DFT results

Formula	Space group	System	Theory	Remark	Result
SnF<sub>3</sub>	Fm-3m	Si<sub>Sn</sub> (site 2 of 2), 1-in-8 replacement	DFT (r2SCAN)	doubtful: it includes the strain energy of another functional's geometry	substitution energy 1.1 eV
Mg<sub>2</sub>Ir<sub>3</sub>Zn<sub>3</sub> (010) surface	Amm2	t<sub>film</sub> = 17.8 Å	DFT (r2SCAN)	-	density of states within about 0.2 eV of the Fermi level 0.485 states/eV per atom
Rb<sub>2</sub>ZnAsH (010) surface	P2<sub>1</sub>/m	t<sub>film</sub> = 8.4 Å	HSE12s	doubtful: it includes the strain energy of another functional's geometry	surface energy 0.4 J/m2
InGa<sub>4</sub>Al<sub>3</sub>P<sub>8</sub>	Pm	Sn<sub>Ga</sub> (site 3 of 3), 1-in-8 replacement	DFT (r2SCAN)	doubtful	substitution energy 1.9 eV
Sr<sub>2</sub>Zn<sub>2</sub>GeSn (11-20) surface	P-6m2	t<sub>film</sub> = 8.9 Å	HSE12	-	calculated band gap 0.8 eV
LaCoPdP<sub>2</sub>	P4/nmm	-	DFT-PBEsol	without LO-TO splitting	highest zone-center phonon frequency 373 cm-1
ZrRh<sub>3</sub>Zn<sub>2</sub>	P-3m1	Hf<sub>Zr</sub>, 1-in-6 replacement	DFT (LDA)	-	density of states within about 0.4 eV of the Fermi level 0.373 states/eV per atom
Nb<sub>5</sub>Mo<sub>4</sub>Al	P4/mmm	neutral H<sub>i</sub>, 40-atom simulation cell	DFT (r2SCAN)	-	density of states within about 0.4 eV of the Fermi level 0.597 states/eV per atom
Pd2PtAl	P4/mmm	-	RPA@r2SCAN	-	energy of mixing from Pt3Al and Pd3Al in the Pm-3m structure -12.40 meV/atom
Sr<sub>2</sub>CaO<sub>3</sub>	P-3m1	-	DFT (r2SCAN)	-	hole mass (harmonic mean over directions) 0.895 m_e
monoclinic BaCO3	P21/m	B substituting for C, 1 in 8	GW (G0W0@HSE06)	-	calculated gap between filled and empty levels 4.066 eV
CuI<sub>2</sub>Br	P2<sub>1</sub>/m	-	PET-MAD-S 1.6 (machine-learned potential)	-	bulk modulus 18 GPa
Fe<sub>2</sub>Co<sub>2</sub>Pd	I4/mmm	-	optB88-vdW	-	net magnetic moment 1.8 μB/atom
Co<sub>4</sub>Cu<sub>3</sub>PtNi<sub>6</sub>	P1	-	hybrid DFT (HSE06)	doubtful: it includes the strain energy of another functional's geometry	energy of mixing from Co2Pt2Ni3 and Co2Cu2Ni3 in the C2/m structure -12.40 meV/atom
CaB<sub>2</sub>C<sub>2</sub>	I4/mcm	-	r2SCAN+rVV10	-	calculated widest gap near the Fermi level 0.673 eV; calculated gap between filled and empty levels 0.673 eV
Sr<sub>2</sub>Zn<sub>5</sub>Sn<sub>3</sub>	Cmm2	Ca<sub>Sr</sub> (next to 4 Sn and 12 Zn), 1-in-6 replacement	hybrid DFT (HSE06)	-	density of states within about 0.4 eV of the Fermi level 0.220 states/eV per atom
FeMnCo<sub>2</sub>Ni<sub>8</sub>	P-31m	-	MACE-MPA-0 (machine-learned potential)	-	elastic constant C44 67.16 GPa; highest zone-centre vibration of the computed cell 265.5 cm⁻¹; Poisson's ratio (Hill average) 0.306; longitudinal speed of sound in a polycrystal 5.788 km/s; transverse speed of sound in a polycrystal 3.059 km/s; elastic Debye temperature 455.0 K
ordered SrMg<sub>0.5</sub>Zn<sub>0.5</sub>	Fm-3m	-	hybrid DFT (HSE06)	-	calculated band gap 0.0 eV
Mg<sub>6</sub>MnGa<sub>2</sub>	-	thin film exposing the (10-10) face, roughly 14 angstroms thick, using the ordered phase's crystallographic axes	DFT (LDA)	not the ground state	net magnetic moment 0.4 μB/atom
TiVC	I-4m2	(100) surface, 4.1 Å film	DFT-PBEsol	-	surface energy 2.2 J/m2
kesterite Cu2ZnGeS4	I-4	Mn substituting for Zn, 1 in 5	Hartree-Fock	-	net spin moment of the cell 5 μB; largest spin moment on one atom 4.776 μB
LaY2InO	P4/mmm	-	HSEsol	-	density of states within about 0.4 eV of the Fermi level 0.566 states/eV per atom
enargite-type Cu<sub>3</sub>SbS<sub>4</sub>	-	Sc<sub>Cu</sub> (site 2 of 2), 1-in-12 replacement	DFT (r2SCAN)	-	substitution energy -3.1 eV
RbTlI<sub>2</sub> (11-20) surface	R3m	t<sub>film</sub> = 7.4 Å	DFT-PBEsol	-	surface energy 0.2 J/m2